{"formula": "TaVMo2O11", "sg": "R3m", "case": "2D form, 2 layers", "xc": "rev-vdW-DF2", "calculated energy band gap [eV]": 0.97}
{"formula": "ordered HgSe0.6Te0.4(010)", "sg": "Imm2", "case": "11.1 Å film", "xc": "r²SCAN+D4", "calculated energy band gap [eV]": 0.47}